Compound	Space group	Case	Theory	Result
Cr₂Rb₂O₇	C2/c	-	DFT (r2SCAN)	formation energy -2.03 eV atom⁻¹
Zr₅HfC₆	C2/m	Liᵢ center	DFT (r2SCAN)	binding energy (BE) of one additional Li atom -3.14 eV; single-Li insertion potential -3.14 V; relaxation volume Ω_rel of an interstitial lithium atom 7.7 Å3; net cell magnetic moment change ΔM for one added Li atom 0.00 μB
RuHfSb(331)	F-43m	-	DFT (r2SCAN)	surface energy γ 1.57 J m-2
PaGeAs	I4/mmm	-	DFT (r2SCAN)	formation energy -0.87 eV atom⁻¹